First-principles data

Calculations on a (112)-oriented surface of VNiGe in Pnma with DFT (r2SCAN) yield a surface energy per unit area of 1.91 J m⁻².

Calculations on HfFeAl in Amm2 with DFT (r2SCAN) yield a ρ of 9.24 g/cm^3, an E_compound − E_competing phases of 9 meV/atom, an E_coh per atom of 5.26 eV per atom and a D(EF) of 0.56 per eV per atom.

With DFT (r2SCAN), we obtain for Rh2FeGa in Fm-3m a largest atomic magnetic moment of 3.42 Bohr magnetons, a saturation magnetisation μ_0M_s of 0.97 T, an absolute spin polarisation at the Fermi level of 76 % and a ferromagnetic stabilization energy relative to the lowest competing magnetic order of 115 meV per magnetic atom.

Calculations on ScTiVO4 in P4122 with r²SCAN+U yield a shear modulus μ of 50 GPa and an elastic modulus (E) of 138 GPa.